Calculations on cubic SrHfO3 (Pm-3m) with r2SCAN meta-GGA yield a formation energy of -3.61 eV per atom. As measured, SrHfO3 (monoclinic) has a formation enthalpy of -1783.6 kJ/mol, or -3.6972 eV/atom (298 K).